DFT results

Compound  Symmetry  Functional  Remark  Lowest ω_opt(Γ) (< 0 if imaginary) [1/cm]
intermetallic Ca₅ZnPb₃  P6₃/mcm  PET-OMAD-S (machine-learned potential)  -  -27.69
Cs2RhF4Cl2  I4/mmm  SevenNet-l3i5 (machine-learned potential)  -  -34.11
intermetallic RhNi₄  I4/mmm  r2SCAN  doubtful  117.3
Cu₂Se₃Si  Cmc2₁  PBEsol  -  47.54
ordered W₀.₅Mo₀.₅Ge  P-6m2  PET-OMAD-S (machine-learned potential)  -  162.1
AlNNiO  P4/nmm  r2SCAN  -  110.6
intermetallic Ni₃Cu₄  C2/m  MEAM (force field)  -  105.9
gold germanide (Au₁₂Ge)  Im-3  PBEsol  -  32.09
AsC₂GaMn₄  P-6m2  PBEsol  -  95.20
Rb2H2Te  C2/c  PET-OMAD-S (machine-learned potential)  -  -183.9
Ca5Mg4Al  P4/mmm  PET-OMat-S (machine-learned potential)  -  62.03
Cd₄S₄SeSn  R3m  PBEsol  -  46.23
silver zinc indium selenide (AgZnInSe₃)  Cm  SevenNet-0 (machine-learned potential)  -  27.66
intermetallic TiAu₃Zn₃  R-3  PBEsol  -  47.58
Cl₄OOsTl  C2/m  rVV10  -  40.28
VNi8  I4/mmm  PBEsol  -  184.6
iron bismuth oxide (FeBiO₄)  I4₁md  SevenNet-0 (machine-learned potential)  -  78.88
scandium palladium germanide (Sc₃PdGe₃)  C2/m  MACE-MPA-0 (machine-learned potential)  -  60.29
magnesium mercury telluride (MgHg₂Te₃)  Cc  PET-OMat-S+D3(BJ) (machine-learned potential)  -  14.25
intermetallic VRh₂Pt  Ama2  PBEsol  -  81.55
V8Co  I4/mmm  MACE-MPA-0 (machine-learned potential)  -  129.0
TiCo5  Cmmm  PBEsol  -  156.3
strontium bismuth fluoride (Sr₂BiF₂)  I4/mmm  PBEsol  -  71.48
AuBaSbTe₃  P2₁/m  PBEsol  -  26.97